Formula & Symmetry & System & Theory & Computed Eg [eV] \\
\hline
LaCaPtAl & R3m, rhombohedral & - & HSE06 & 0.00 \\
Ru6GeSi2 & P-6, hexagonal & - & HSE06 & 0.00 \\
V8Au & I4/mmm, tetragonal & +1% biaxial strain in the (001) plane & HSE06 & 0.00 \\
Cu2ZnGeTe4 & I-4 & - & HSE06 & 0.70 \\